When ordered Ga0.8Al0.2P(11-20) surface (R3m) (5.8 Å thick layer) is calculated with PBEsol, the mean distance to the nearest neighbour is 2.337 Å, the distance between the film's outermost nuclei is 4.271 Å and the shortest distance between two atoms is 2.317 Å.

When WC(11-20) surface (P63mc) (9.4 Å thick layer) is calculated with PBE, the mean distance to the nearest neighbour is 1.993 Å, the distance between the film's outermost nuclei is 8.086 Å and the shortest distance between two atoms is 1.965 Å.

When the (100) surface of CdHgZnTe3 (Imm2) (6.7 Å film) is calculated with r²SCAN, the mean distance to the nearest neighbour is 2.713 Å, the distance between the film's outermost nuclei is 5.062 Å and the shortest distance between two atoms is 2.607 Å.

When B2 CoTi(110) surface (Pm-3m) (12.7 Å thick layer) is calculated with PBE, the mean distance to the nearest neighbour is 2.516 Å, the distance between the film's outermost nuclei is 10.65 Å and the shortest distance between two atoms is 2.380 Å.

When phenacite-type Ge3N4(0001) surface (6.2 Å thick layer) is calculated with PBEsol, the mean distance to the nearest neighbour is 1.782 Å, the distance between the film's outermost nuclei is 5.252 Å and the shortest distance between two atoms is 1.730 Å.

When a slab cut parallel to the (110) plane of IrAl (thickness ≈ 11 Å, Pt substituted for the outermost Al) is calculated with PBEsol, the mean distance to the nearest neighbour is 2.542 Å, the height between the outermost atoms is 8.913 Å and the distance from a replaced site to the nearest atom of the rest of the film is 2.616 Å.

When the (10-10) surface of W2Ta (P-3m1) (11.8 Å film) is calculated with PBE, the mean distance to the nearest neighbour is 2.667 Å, the distance between the film's outermost nuclei is 10.13 Å and the shortest distance between two atoms is 2.550 Å.

We ran PBE on rhombohedral Bi(11-20) surface (R-3m) (13.7 Å thick layer) and found that its mean distance to the nearest neighbour is 3.058 Å, its distance between the film's outermost nuclei is 11.28 Å and its shortest distance between two atoms is 3.048 Å.